{"formula": "LaNi4Zn", "sg": "P-6m2", "xc": "DFT (r2SCAN)", "magnetic moment [μ_B/atom]": 0.0}
{"formula": "PtGeS", "sg": "Pca21", "xc": "hybrid DFT (HSE06)", "computed Eg [eV]": 1.4}
{"formula": "ZrNbTc", "sg": "I4mm", "xc": "DFT (r2SCAN)", "ρ(300 K) [μΩ cm]": 12}
{"formula": "lutetium arsenate", "sg": "I4_1/a", "xc": "hybrid DFT (HSE06)", "computed Eg [eV]": 5.9}